First-principles data

crystal  symmetry  theory  shear modulus μ [GPa]  Young's modulus [GPa]  Poisson's ratio σ  mass per unit volume [g cm⁻³]  bulk modulus (K) [GPa]  universal anisotropic index  experimental value
Y₂TiRh₄P₃  P4̄m2  r²SCAN  58.6  158  0.35  7.46  171  0.63  -
Pt₇Al  Fm3̄m  r²SCAN  67.0  185  0.38  19.2  258  0.13  -
Li₆Nb₂O₇  P1̄  r²SCAN  67.1  165  0.23  3.83  98.3  1.0  -
LaMn₆Al₆  Imm2  r²SCAN  70.7  164  0.16  4.93  79.2  0.17  -
chalcopyrite LiInTe2  I-42d  r²SCAN+rVV10  11.6  30.5  0.32  4.79  27.6  0.96  density 4.87 g/cm³ (tetragonal)
La₃IrPt  C2/m  r²SCAN  17.7  48.1  0.36  8.59  54.6  0.36  -
HfZrTiNi₄As₄  Pm  r²SCAN  69.2  180  0.30  8.29  147  0.08  -
Zr₂TaGe₂  P4/mbm  r²SCAN  101  248  0.23  9.20  155  0.15  -